UPaO5 (Pmma), metal: Li
functional: r²SCAN+rVV10
reduction limit V_red (vs. Li): 3.34 V
Q_red (first step, Li uptake): 17 mAh/g

CuLiGe (Cmcm), metal: Li
functional: r²SCAN
reduction limit V_red (vs. Li): 0.59 V
Q_red (first step, Li uptake): 187 mAh/g
oxidation potential vs. Li metal: 0.72 V
specific capacity for lithium removal in the first oxidation step: 187 mAh/g